First-principles data

compound & space group & system & functional & work function [eV] \\
\hline
NiAs-type CrSe & P63/mmc & (10-12) surface & r2SCAN+rVV10 & 4.20 \\
ruthenium tetraboride(001) surface & P4$_2$/nmc & - & DFT (r2SCAN) & 5.16 \\
Zr4PtSi4 & C2/m & (20-1) surface & DFT (r2SCAN) & 4.24 \\
CeCoB$_4$(111) surface & Cmmm & - & DFT (r2SCAN) & 3.37 \\
La2Th3 & Immm & (017) surface & r2SCAN+rVV10 & 3.32 \\
TiRe & Pm-3m & (211) surface & DFT (r2SCAN) & 4.11 \\
Nb$_3$Mn$_3$BeSi$_2$(10$\bar{1}$0) surface & P$\bar{6}$2m & - & DFT (r2SCAN) & 3.93 \\
ZrMoN$_2$(10$\bar{1}$3) surface & P6$_3$/mmc & - & DFT (r2SCAN) & 3.23 \\
Fe$_5$Co$_2$(21$\bar{3}$7) surface & R$\bar{3}$m & - & DFT (r2SCAN) & 4.17 \\
Mn$_4$Ge(111) surface & C2/m & - & DFT (r2SCAN) & 4.15 \\
WNiB & Pnma & (101) surface, no spin & DFT (r2SCAN) & 5.00 \\